First-principles data

Mn5Co3N in P4/mmm | r²SCAN | crystal density 7.50 g cm⁻³ | cohesion energy 4.16 eV per atom | DOS at EF 0.54 per eV per atom
rhombohedral silver hexafluoroarsenate in R-3m, No. 166 | HSE | theoretical band gap 5.3 eV